Formula; Space group; System; Functional; Result
orthorhombic Y3GaO6; Cmc21, #36; O(1s) photoemission peak, reference: IrO2, in space group 136; r2SCAN meta-GGA; "core-electron binding energy (CEBE) measured from the VB top 527.91 eV; XPS chemical shift -2.09 eV; initial-state component of the XPS chemical shift -3.82 eV; BE shift due to core-hole screening 1.73 eV"
tetragonal Sc11Ge10; I4/mmm, #139; -; r2SCAN meta-GGA; "average on-site force constant of Sc 112 N/m; average on-site force constant of Ge 114 N/m"
orthorhombic CaCrO4; Cmcm, #63; p-type carriers; HSE06 + SOC; "maximum PF/τ at 300 K 16 ×10¹⁰ W/(m K² s); maximum PF/τ at 600 K 30 ×10¹⁰ W/(m K² s); maximum PF/τ at 900 K 37 ×10¹⁰ W/(m K² s)"
orthorhombic ordered Mg0.25Zn0.75O; Pmn21, #31; -; r2SCAN meta-GGA; "maximum longitudinal piezoelectric stress coefficient 1.34 C m⁻²; maximum longitudinal piezoelectric coefficient d_33* 13.1 pC/N; largest shear piezoelectric strain coefficient 17.4 pC/N; magnitude of the hydrostatic piezoelectric coefficient d_h 0.7 pC/N; maximum longitudinal piezoelectric voltage coefficient 130 mV m/N; highest thickness coupling coefficient k_t² 10.5 %"